Computed values

* layered hexagonal (held flat) ZnS with Ca on 8.33% of the cation sites, stress-free, one quasi-random Zn44Ca4S48 cell: r²SCAN+rVV10 volume/cation 40.20 Å^3, lattice constant ratio (c/a) 1.453
* wurtzite AlN containing 33.3 at.% yttrium relative to total cations, (0001) film, ε_xx = ε_yy = -1%, single SQS cell (Al32Y16N48), lowest unconstrained switching pathway found, 48 f.u. switched: r²SCAN+rVV10 V_TS per cation 25.48 Å^3, transition-state c/a ratio 1.619, calculated energy band gap (at the transition state) 2.9 eV
* layered hexagonal AlN alloyed with In and Gd (4.17% and 4.17% of the cation sublattice, respectively), flat layers imposed, cell and ions relaxed to zero stress, single Al44In2Gd2N48 SQS cell: r²SCAN+rVV10 volume/cation 20.49 Å^3, lattice constant ratio (c/a) 1.272
* wurtzite ZnO containing 25 at.% calcium relative to total cations, (0001) film, ε_xx = ε_yy = -2%, single SQS cell (Zn36Ca12O48), lowest unconstrained switching pathway found, 48 f.u. switched: r²SCAN+rVV10 V_TS per cation 25.80 Å^3, transition-state c/a ratio 1.654, calculated energy band gap (at the transition state) 1.8 eV
* wurtzite ZnO co-doped with Li (4.17% of cation sites) and Al (4.17% of cation sites), unstressed, one Zn44Li2Al2O48 SQS, uniform polarity inversion across the flat-layer hexagonal state: r²SCAN+rVV10 V_TS per cation 22.14 Å^3, transition-state c/a ratio 1.306, calculated energy band gap (at the transition state) 1.4 eV
* zinc blende AlN with Be on 12.5% of the cation sites and Zr on 12.5% of the cation sites, stress-free, one quasi-random Al36Be6Zr6N48 cell: r²SCAN+rVV10 volume/cation 21.33 Å^3
* substoichiometric polar Pca2_1 HfO2 with uncompensated oxygen vacancies occupying 1.56% of the O sublattice, (001) film, biaxial strain of 0%, Hf32O63 cell, uniform switching where the spacer layers take over the polar role and vice versa: r²SCAN+rVV10 V_TS per cation 33.13 Å^3, calculated energy band gap (at the transition state) 2.0 eV
* charge-compensated La/Sc co-doped polar orthorhombic ZrO2 (Pca2_1) with La on 3.12% and Sc on 3.12% of cation sites and vacancies on 1.56% of O sites, stress-free, single Zr30LaScO63 special quasirandom structure, collective polarization reversal through the Pbcm intermediate with oxygen crossing the cation planes: r²SCAN+rVV10 V_TS per cation 33.39 Å^3, calculated energy band gap (at the transition state) 3.8 eV
* Y- and V-codoped o-ZrO2 (Pca2₁), Y at 6.25% and V at 6.25% of the cation sublattice, zero stress, single Zr28Y2V2O64 SQS, lowest-energy unconstrained switching path found, 32 f.u. reversed: r²SCAN+rVV10 V_TS per cation 34.31 Å^3, calculated energy band gap (at the transition state) 2.5 eV
* Hf0.5Zr0.5O2 in the antipolar orthorhombic phase, space group Pbca (No. 61), lattice-matched to the polar phase's (101) plane under 0% biaxial strain, own minimum-energy orientation, cation disorder from a single Hf16Zr16O64 SQS: r²SCAN+rVV10 volume/cation 33.38 Å^3, mean of the two in-plane normal stresses (positive in tension) 1.2 GPa
* polar orthorhombic Pca21 phase of ZrO2 with sulfur on 1.56% of the anion sites, mechanically free Zr32O63S cell, single-domain switching by way of Pbcm, oxygen traversing the cation layers: r²SCAN+rVV10 V_TS per cation 33.42 Å^3, calculated energy band gap (at the transition state) 3.7 eV
* polar orthorhombic ZrO2 (space group 29) with cation-site Nd at 6.25% and compensating O vacancies on 1.56% of the O sublattice, lattice-matched to the polar phase's (111) plane under +2% biaxial strain, own minimum-energy orientation, cation disorder from a single Zr30Nd2O63 SQS: r²SCAN+rVV10 volume/cation 35.20 Å^3, mean of the two in-plane normal stresses (positive in tension) 5.7 GPa